First-principles data

| formula | system | theory | remark | mean distance between barium and its coordinating neighbours [Å] | shortest Ba bond length [Å] | effective coordination number of Ba | maximum deviation of barium from its ideal crystallographic position [Å] | mean distance between titanium and its coordinating neighbours [Å] | shortest Ti bond length [Å] |
|---|---|---|---|---|---|---|---|---|---|
| perovskite BaTiO3 with 1 Y for Ti and 1 interstitial H in 8 formula units | lowest arrangement found, stress-free, space group P1 | r²SCAN+rVV10 | not checked against measurements | 2.869 | 2.725 | 11.6 | 0.24 | 1.917 | 1.811 |
| BaTiO3 (perovskite) | (001) film clamped to the lattice of LaNiO3, space group P4mm | r²SCAN+rVV10 | not checked against measurements | 2.788 | 2.713 | 10.6 | 0.27 | 1.891 | 1.795 |